crystal & space group & system & theory & remark & result \\
\hline
C54 TiGe₂ & - & (100) face, film thickness 5.1 Å & DFT (PBE) & - & surface energy per unit area 0.90 J m-2 \\
Rb₂NiO₂ & I4/mmm & - & SevenNet-0+D3(BJ) (machine-learned potential) & - & bulk modulus B_0 25 GPa \\
HfS₃ & P2₁/m & sheet, 2 layers thick & PBE0@PBE & - & conduction band minimum below the vacuum level 4.09 eV \\
cubic elpasolite Rb₂KCrF₆ & - & (110) face, film thickness 12.7 Å & DFT (PBE) & - & VBM depth below vacuum 4.01 eV \\
ZrCl4 & P2/c & - & DFT (LDA) & doubtful & hole effective mass (harmonic mean over directions) 1.237 m0 \\
MgFeF4 & Cmmm & - & DFT (PBEsol) & - & V/N 11.4 Å3/atom \\
Zr₃CN₂ & Immm & (010) face, film thickness 6.9 Å & optB88-vdW & - & E_vac − E_F 2.71 eV \\
rock-salt HfN & - & neutral V(Hf) defect, 32-atom simulation cell, N-rich chemical potentials & SevenNet-l3i5 (machine-learned potential) & - & formation enthalpy -1.48 eV \\